{"formula": "a free-standing (001) film of 6 cation layers cut from polar orthorhombic (Pca21) ZrO2", "case": "polar axis c, 1×2 cell, with 2 × (OH⁻ added on the positive face and H⁺ added on the negative face), doped with 1 N for O and 1 F for O per 53 Å² cell, dopants in the middle layers", "xc": "one-shot HSE06 on r2SCAN+rVV10 orbitals and geometries", "remark": "not checked against measurements", "solution energy of nitrogen for host + HF + NH3 → N-doped host + H2O [eV per N]": 1.530}